Computed values

the RPA on the bulk modulus (on r²SCAN's orbitals) gives Ba<sub>3</sub>Rh<sub>7</sub>B<sub>2</sub> [R-3m] a B<sub>0</sub> (RPA) of 114 GPa.

the RPA on the bulk modulus (on r²SCAN's orbitals) predicts that Ti3WC4 [R-3m] has a B<sub>0</sub> (RPA) of 289 GPa.